formula; symmetry; case; functional; remark; result; observed
CoPdO2 delafossite; -; point defect Mn(Co), sublattice concentration 1/7; OFR2; -; "D(E) averaged from about 0.4 eV below to about 0.4 eV above EF 0.361 states/eV per atom; spin polarization P close to the Fermi level -11.50 %; net spin magnetic moment per cell 2.505 μ_B; maximum local spin moment 2.646 μ_B"; -
In3AsSb2; #156; point defect v(Sb)^0 (site 1 of 4), 36-atom simulation cell, with respect to the elemental phases; MS0; doubtful: it includes the strain energy of another functional's geometry; defect formation enthalpy ΔHf 2.34 eV; -
ordered In0.75Al0.25As; #6; point defect Zn(Al) (site 1 of 2), sublattice concentration 1/4; HSE; -; "computed maximum gap around the Fermi energy 0.797 eV; computed electronic gap between occupied and empty levels 0.000 eV"; -
(11-20) Al2InB2As5 surface; #160; thickness t = 7.6 Å; r²SCAN; -; surface energy γ 0.45 J m-2; -
TaTiMg; #129; point defect Sc(Ta), sublattice concentration 1/8; r²SCAN; -; D(E) averaged from about 0.4 eV below to about 0.4 eV above EF 0.952 states/eV per atom; -
(110) ZnPdRhY surface; #216; thickness t = 4.5 Å; HSE; -; D(E) averaged from about 0.2 eV below to about 0.2 eV above EF 0.330 states/eV per atom; -
strontium oxyorthosilicate; #130; point defect Mg(Sr) (6-fold site), sublattice concentration 1/12; MS-PBEl; doubtful: it includes the strain energy of another functional's geometry; substitutional energy 1.26 eV; -
AlCd2AgSe4; #121; -; r²SCAN; -; formation energy per atom -0.75 eV/atom; -
AgKFr2F6; #225; point defect v(Fr)^0, 30-atom host supercell; HSE; doubtful: the average over energy may be far from the value at the Fermi level itself, and can even change the other way; D(E) averaged from about 0.4 eV below to about 0.4 eV above EF 0.278 states/eV per atom; -
Y6UO12; R-3; N substituting for O (4-fold site), 1 in 24; OFR2; doubtful; computed maximum gap around the Fermi energy 1.073 eV; -
(001) InZn2La surface; #51; thickness t = 23.0 Å; LDA; doubtful: it includes the strain energy of another functional's geometry; surface energy γ 0.77 J m-2; -
polar orthorhombic zirconium oxide; -; point defect Ca(Zr), sublattice concentration 1/8; DD-r2SCANH; -; "computed maximum gap around the Fermi energy 3.143 eV; computed electronic gap between occupied and empty levels 2.387 eV; net spin magnetic moment per cell 2 μ_B; maximum local spin moment 0.658 μ_B"; ZrO2 (phase not stated): band gap = 5.8 eV (gate oxide)